First-principles data

At the vdW-DF-C09 level, TlCuS in P4/nmm shows a computed electronic band gap of 0.29 eV.
At the r²SCAN level, BaV2O6 in Pbam (on the lattice of BaNb2O6) (remark: without LO-TO splitting) shows a highest-frequency Γ mode without LO–TO splitting of 912 1/cm.